Computed values

| Formula | Symmetry | System | Method | Remark | Result |
|---|---|---|---|---|---|
| La2Mg4PtZn | Amm2, No. 38 | - | PET-OMAD-S (machine-learned potential) | - | frequency of the lowest Γ-point optical mode (negative values denote imaginary frequencies) -115.6 cm^-1 |
| AuCa2P | R3m, No. 160 | - | PET-OMat-S (machine-learned potential) | - | frequency of the lowest Γ-point optical mode (negative values denote imaginary frequencies) 62.40 cm^-1 |
| Mg3STe3Zn | R3m, No. 160 | - | PET-OMat-S (machine-learned potential) | - | frequency of the lowest Γ-point optical mode (negative values denote imaginary frequencies) 55.69 cm^-1 |
| Fe2Ni5Pd | Pbam, No. 55 | - | EAM (force field) | - | frequency of the lowest Γ-point optical mode (negative values denote imaginary frequencies) 50.69 cm^-1 |
| AlCa2Cu3Sn4 | P-4m2, No. 115 | - | PET-OMat-S (machine-learned potential) | - | frequency of the lowest Γ-point optical mode (negative values denote imaginary frequencies) -29.40 cm^-1 |
| InSiGe2C3N | Pm | - | r²SCAN+D3(BJ)-ATM | - | frequency of the lowest Γ-point optical mode (negative values denote imaginary frequencies) 125.6 cm^-1; orientationally averaged electronic relative permittivity ε_r,∞ 7.152; zero-frequency electronic refractive index (directional average) 2.674 |
| CuSbSn | F-43m, No. 216 | - | DFT-PBEsol | - | frequency of the lowest Γ-point optical mode (negative values denote imaginary frequencies) 94.01 cm^-1 |
| AlGa4In3N8 | Pm, No. 6 | - | PET-OMAD-S (machine-learned potential) | - | frequency of the lowest Γ-point optical mode (negative values denote imaginary frequencies) 69.32 cm^-1 |
| CdClO2Sb | C2/m, No. 12 | - | DFT-PBEsol | - | frequency of the lowest Γ-point optical mode (negative values denote imaginary frequencies) 11.07 cm^-1; orientationally averaged electronic relative permittivity ε_r,∞ 5.491; zero-frequency electronic refractive index (directional average) 2.343 |
| Ga5RhU | P4/mmm, No. 123 | +2.4% strain along the [100] axis, no transverse cell relaxation | MACE-MPA-0 (machine-learned potential) | - | frequency of the lowest Γ-point optical mode (negative values denote imaginary frequencies) 94.35 cm^-1 |
| IrAg2Ni | I4/mmm | - | PET-OMat-S (machine-learned potential) | - | frequency of the lowest Γ-point optical mode (negative values denote imaginary frequencies) 85.47 cm^-1 |
| O5Sr4Zn | I4/m, No. 87 | - | MACE-MPA-0 (machine-learned potential) | - | frequency of the lowest Γ-point optical mode (negative values denote imaginary frequencies) -194.8 cm^-1 |
| Fe7Ni9 | I4/mmm, No. 139 | - | SevenNet-0 (machine-learned potential) | not the ground state; doubtful: it relaxed to a cell whose proportions differ from the given one's by over 8% | frequency of the lowest Γ-point optical mode (negative values denote imaginary frequencies) 106.2 cm^-1 |
| Br2Cl2MgRb2 | I4/mmm, No. 139 | - | optPBE-vdW | - | frequency of the lowest Γ-point optical mode (negative values denote imaginary frequencies) 48.37 cm^-1 |
| AlMn4 | I4/m, No. 87 | - | PET-OMat-S (machine-learned potential) | - | frequency of the lowest Γ-point optical mode (negative values denote imaginary frequencies) 175.1 cm^-1 |
| IrMo3PtRu | Amm2, No. 38 | - | PET-OMat-S (machine-learned potential) | - | frequency of the lowest Γ-point optical mode (negative values denote imaginary frequencies) 77.61 cm^-1 |
| OTe5Zn6 | I222, No. 23 | - | MACE-MPA-0 (machine-learned potential) | - | frequency of the lowest Γ-point optical mode (negative values denote imaginary frequencies) 50.18 cm^-1 |
| Ba2P2O7 (dibarium diphosphate) | C2/m, No. 12 | - | MACE-MPA-0 (machine-learned potential) | - | frequency of the lowest Γ-point optical mode (negative values denote imaginary frequencies) -44.06 cm^-1 |
| Al5CoRu5Ti | I-4m2, No. 119 | - | DFT-PBEsol | - | frequency of the lowest Γ-point optical mode (negative values denote imaginary frequencies) 129.2 cm^-1 |
| CrPd4Ti | C2/m, No. 12 | - | MACE-MPA-0 (machine-learned potential) | not the ground state | frequency of the lowest Γ-point optical mode (negative values denote imaginary frequencies) 81.94 cm^-1 |
| Ge3Si4Sn | Pmm2, No. 25 | - | SevenNet-l3i5 (machine-learned potential) | - | frequency of the lowest Γ-point optical mode (negative values denote imaginary frequencies) 78.75 cm^-1 |
| AgAl6Co | R3m, No. 160 | - | SevenNet-0 (machine-learned potential) | - | frequency of the lowest Γ-point optical mode (negative values denote imaginary frequencies) 39.56 cm^-1 |
| Zr2Ni2Cu | C2/c | - | DFT-PBEsol | - | frequency of the lowest Γ-point optical mode (negative values denote imaginary frequencies) 80.88 cm^-1 |
| MnNi4 | I4/m | - | DFT-PBEsol | - | frequency of the lowest Γ-point optical mode (negative values denote imaginary frequencies) 187.2 cm^-1 |
| Hf3Zr3CoSb2 | P-62m | - | SG4 | - | frequency of the lowest Γ-point optical mode (negative values denote imaginary frequencies) 89.64 cm^-1 |
| BaTiSe3 (barium titanium selenide) | P3m1, No. 156 | +4.5% [0001]/[11-20] shear strain | DFT-PBEsol | - | frequency of the lowest Γ-point optical mode (negative values denote imaginary frequencies) 76.59 cm^-1 |
| AlInMgS2Te2 | C2, No. 5 | - | PET-MAD-S 1.6 (machine-learned potential) | - | frequency of the lowest Γ-point optical mode (negative values denote imaginary frequencies) 56.82 cm^-1 |
| H4PbAsCl3 | R3 | - | PET-MAD-S 1.6+D3(BJ) (machine-learned potential) | - | frequency of the lowest Γ-point optical mode (negative values denote imaginary frequencies) -151.3 cm^-1 |
| C5Ge7Si4 | Pm, No. 6 | - | PET-OMat-S (machine-learned potential) | - | frequency of the lowest Γ-point optical mode (negative values denote imaginary frequencies) 25.70 cm^-1 |
| InGeSb | P63mc | - | MACE-MPA-0 (machine-learned potential) | - | frequency of the lowest Γ-point optical mode (negative values denote imaginary frequencies) 39.96 cm^-1 |
| C2H8N4O3 | P2_1/c, No. 14 | under 1 GPa | rVV10 | - | frequency of the lowest Γ-point optical mode (negative values denote imaginary frequencies) 57.51 cm^-1 |
| Cu2HfP2 | P-3m1, No. 164 | -0.5% isotropic strain within the (0001) plane | PET-OMAD-S (machine-learned potential) | - | frequency of the lowest Γ-point optical mode (negative values denote imaginary frequencies) 105.7 cm^-1 |